bond scission in a free Ru(CO)3 molecule to form Ru(CO)2 and CO by CCSD(T)//ωB97X-D3(BJ) (remark: not checked against measurements) => bond cleavage energy at 0 K 1.57 eV
Al(CH3CH(CH2)CH3)(acac) adsorbed on Al/Rh-terminated RhAl(110), acac: acetylacetonate by optB88-vdW//rev-vdW-DF2 (remark: the same calculation in rev-vdW-DF2 missed its lab check) => formation energy referenced to solid Al and gas-phase CH4, H2O and H2 3.61 eV
heavily germanium-doped ZnO (P63mc, 2.78% of the zinc replaced, 1.2×10²¹ dopant atoms/cm³), periodic array of neutral dopants, at the undoped r2SCAN lattice, site symmetry 3m by DFT (r2SCAN) (remark: not checked against measurements) => avg. NN bond length at the Ge atom 1.819 Å, shortest nearest-neighbour bond length at the germanium atom 1.818 Å, maximum nearest-neighbor (NN) distance d_max of Ge 1.820 Å, displacement of the Ge atom from its ideal lattice site 0.00 Å, average first-nearest-neighbor (1NN) distance at the host site prior to substitution 1.973 Å
P substituting for Al at the Σ3 (111)[1-10] symmetric tilt grain boundary in CsCl-type IrAl, one solute atom per 0.62 nm² by DFT (PBEsol) (remark: not checked against measurements; the fracture surfaces are metastable) => free-surface minus interface segregation energy per solute atom (Rice-Wang, negative = embrittling), with the most stable site on either fracture surface -1.71 eV
the aqueous cleavage of the Si-N bond of Si(NHSiH3)2(OH)-NHSiH3 (a cluster model of silicon nitride) by HF, 3 further explicit waters, etchant at 1 mol/L, an alternative to the lowest path found, associative path by ωB97M-V/C-PCM//B3LYP-D4 (remark: this method missed its lab check; ωB97M-V's Si-N barriers are far below those from measured etch rates) => largest free energy barrier at 25 °C measured from the reactants or any preceding minimum 58.9 kJ mol⁻¹
elementary step SiCl2I* → SiCl2* + I* on the Si-terminated (011) surface of PtSi (axes b < a < c) by optB88-vdW//rev-vdW-DF2 (remark: not checked against measurements) => ΔE of reaction with adsorbates at infinite separation -0.39 eV
gaseous BH2(NHtBu) by PBE0-D3(BJ) => central-atom-to-ligand B-H distance 1.194 Å, central-atom-to-ligand B-N distance 1.384 Å, IAO net atomic charge on the central boron atom -0.04 e, Bader charge of the central B atom 1.98 e
gas-phase dissociative ionization e⁻ + GaH2Me → GaH2⁺ + CH3 + 2 e⁻ by CCSD(T)//ωB97X-D3(BJ) (remark: not checked against measurements) => thermodynamic energy threshold E_thr at 0 K 10.24 eV
the reaction ScCp2Cl* + AlCl3* → ScCp2* + AlCl4* on Al/Sc-terminated Al3Sc(111) by RPBE//rev-vdW-DF2 (remark: this method puts whole depositions too far uphill) => ΔE of reaction with adsorbates at infinite separation 0.89 eV
interstitial hydrogen in amorphous indium gallium oxide (In:Ga = 1:5), 180-atom sample no. 5, Fermi level at the conduction band minimum, against ½H2 by DD-PBE0 (remark: a learned potential made the glass; not checked against measurements; includes a lasting rearrangement of the glass) => most-stable-site formation energy (charge -1, OH plus two adjacent trapped electrons) -0.20 eV
asymmetric 50.1° grain boundary (2 -3 0)/(-2 8 -7) (Σ39) in fcc Al by DFT (r2SCAN) (remark: not checked against measurements; a lower structure may exist; sensitive to the k-points) => grain boundary formation energy 0.68 J/m²
initially bare β-Si3N4(10-10) surface after substitution of 3 Cl for each of 3.0 N atoms per nm², 1.32 nm² cell by r2SCAN+rVV10 (remark: a rebuilt layer, which a real surface needn't reach; this coverage is unstable against its neighbours, or a lower structure was missed) => nbb,broken per simulation cell 17
the gas-phase dissociation CoCp(CO) → Co(CO) + Cp by B2GP-PLYP-D3(BJ)//ωB97X-D3(BJ) (remark: not checked against measurements) => bond cleavage energy at 0 K 4.08 eV
the Σ57 (227)[1-10] symmetric tilt grain boundary in fcc Rh by r2SCAN + Landauer transport (remark: this method missed its lab check; may include another fault beside the boundary) => RA 0.326 fΩ m², average probability of electron reflection 43.6 %, Landauer–Büttiker conductance per unit area 1.337 ×10¹⁵ S/m²
gas-phase reaction InBr3(SMe2) → InBr3 + Me2S by a collision-limit estimate on ωB97M-V//PBE0-D3(BJ) (remark: not checked against measurements) => log10 of the upper-bound first-order rate constant (s⁻¹) in the high-pressure limit at 200 °C 6.6, log10 of the upper-bound first-order rate constant (s⁻¹) in the high-pressure limit at 300 °C 8.6, log10 of the upper-bound first-order rate constant (s⁻¹) in the high-pressure limit at 400 °C 10.0
the gas-phase dissociation Ta(NtBu)F2⁺ → Ta(NtBu)F⁺ + F by ωB97M-V//ωB97X-D3(BJ) (remark: not checked against measurements) => E_diss at 0 K 5.87 eV
wz-Al0.75Sc0.25N with a cation-site Gd concentration of 8.33%, stress-free, one quasi-random Al32Sc12Gd4N48 cell, single domain by DFT (PBEsol) (remark: the same calculation in r2SCAN+rVV10 missed its lab check) => piezo coefficient d33 22.1 pm/V, piezo coefficient d31 -8.4 pm/V, piezo coefficient d15 -3.7 pm/V, d33,f (clamped film, along c) 11.94 pm/V
clean Cu(111), adsorbed product of the step HfCl4 → HfCl3* + Cl*, coverage 1.14 per nm² by r2SCAN on r2SCAN+rVV10 geometries (remark: the product may have lower forms) => WF after adsorption 5.09 eV
gas-phase reaction GaH3 → GaH + H2 by transition-state theory on PBE0-D3(BJ) (remark: not checked against measurements) => log10(k∞/s⁻¹) at 200 °C -11.1, log10(k∞/s⁻¹) at 300 °C -6.6, log10(k∞/s⁻¹) at 400 °C -3.5
clean MgO(100) surface, ligand transfer O* + SF4 → O-SF3* + F*, which hands F to a top Mg atom (originally bonded to 5 O), 1.41 nm² cell by r2SCAN+rVV10 => r(F-Mg) at the TS, bond formed 1.83 Å, r(S-O) at the TS, bond formed 1.58 Å, r(S-F) at the TS, bond broken 2.55 Å, lower bound on the barrier's imaginary frequency along the reaction coordinate at the transition state 135 cm^-1
Mo on Hf's site in free-standing monolayer 1T-HfSe2 by hybrid DFT (HSE06) (remark: the spin is unsure; a carrier spreads over the cell; such sites, shapes and spins missed their lab check) => net magnetic moment from spin at q = 0 4 Bohr magnetons
monoclinic HfO2, point defect Cu_{i}, charge +2, spin 1/2, about Ci symmetry, nucleus: Hf with 7 O at 2.03 to 2.25 Å, 3.78 Å from the atom with the most spin, mean of 2 alike by r2SCAN on HSE06 geometries (remark: hardly checked against measurements for such a metal; the isotropic part lacks core polarization) => A_iso(¹⁷⁷Hf) 1.14 MHz, ¹⁷⁷Hf anisotropic hyperfine parameter b (A∥ = a + 2b) 0.66 MHz
one Bi atom on free-standing monolayer 1T-SnS2 with one S vacancy in the upper face, where it lands from above by r2SCAN+rVV10 (remark: this method missed its lab check) => out-of-plane position relative to the sheet centre plane 2.14 Å
amorphous In-Ga oxide (In:Ga = 2:1), O atom (bonded to 3 In and 1 Ga; 2.89 Å from the defect) at an O vacancy holding one H (charge +1; as H on metal; the missing O was bonded to 1 In and 2 Ga; nearest metals Ga at 2.1 Å, Ga at 2.5 Å, In at 3.1 Å, Ga at 3.2 Å and Ga at 3.6 Å) by DFT (r2SCAN) (remark: such values missed their lab check; a learned potential made the glass) => ¹⁷O quadrupolar coupling constant C_Q 3.39 MHz, quadrupole asymmetry parameter η 0.82
clean TiN(100) surface, reaction Hthd → thd* + H* (by O-H scission, with the H going to the surface's N; Hthd = 2,2,6,6-tetramethyl-3,5-heptanedione (enol)), 1.78 nm² cell by RPBE//r2SCAN+rVV10 (remark: r2SCAN+rVV10 missed its lab check on barriers; a structure isn't fully relaxed; the path was followed in a higher electronic state) => barrier height measured from the adsorbed state 0.10 eV, ETS relative to the separated reactants 0.65 eV
Zn-Ti co-doped wurtzite GaN with 16.7% Zn and 16.7% Ti on the cation sites, stress-free, one quasi-random Ga32Zn8Ti8N48 cell, single domain by DFT (r2SCAN) (remark: not checked against measurements) => piezoelectric stress constant e33 0.89 C/m2, piezoelectric stress constant e31 -0.38 C/m2, piezoelectric stress constant e15 -0.20 C/m2, clamped-film piezoelectric coefficient e31,f -0.69 C/m2
Co(0001) with Pd in a quarter of its top layer by RPBE (remark: the added element's arrangement is assumed) => εd − EF of surface-layer Co -1.40 eV, εd − EF of surface-layer Pd -2.59 eV
Ti substituting for Hf near the a-HfO2/a-SiO2 interface, 0.4 Å into the amorphous HfO2 from interface 2, at a site bonded to 7 O by hybrid DFT (HSE06) (remark: one site in one model; this method missed its lab check) => isotropic HFCC (47Ti) of the atom with the largest spin population, charge state -2 23.4 MHz
Ru(0001), with a full layer of H in fcc hollows, surface Ru atom (bonded to H and 12 Ru; 2.1 Å below the adsorbate-free surface's top heavy atom; one of 3 alike) beside adsorbed atomic S, coverage 0.99 per nm² by r2SCAN+rVV10 => bond length d(Ru-H) 1.95 Å, minimum bond distance r_min(Ru–Ru) 2.59 Å, Ru-Ru bond length (max) 2.75 Å
an adlayer of NO on W(110), 1.14 nm² cell by RPBE//rev-vdW-DF2 => coverage-averaged adsorption energy at 7.0/nm², per adsorbate, negative when stable -2.74 eV, coverage-averaged adsorption energy at 8.8/nm², per adsorbate, negative when stable -2.50 eV, coverage-averaged adsorption energy at 10.5/nm², per adsorbate, negative when stable -2.16 eV, coverage-averaged adsorption energy at 14.1/nm², per adsorbate, negative when stable -1.82 eV, coverage-averaged adsorption energy at 15.8/nm², per adsorbate, negative when stable -1.47 eV
monoclinic (P21/c) Hf0.5Zr0.5O2 with Al on 12.5% of the cation sites and compensating vacancies on 3.12% of the O sites, stress-free, one quasi-random Hf14Zr14Al4O62 cell by DFT (LDA) (remark: not checked against measurements) => pseudocubic lattice parameter, shortest axis 5.005 Å, intermediate edge length of the pseudocubic cell 5.125 Å, longest pseudocubic lattice constant 5.188 Å
amorphous oxide with a metal composition of In:Ga:Zn = 1:3:2, O atom (bonded to 2 In and 1 Ga; 2.86 Å from the defect) at interstitial H (charge +1; as a hydroxyl; nearest metals Ga at 2.5 Å, Zn at 2.7 Å, In at 2.8 Å, Ga at 3.4 Å and Ga at 3.4 Å) by LAK on r2SCAN geometries (remark: such values missed their lab check; a learned potential made the glass) => ¹⁷O quadrupolar coupling constant C_Q 5.24 MHz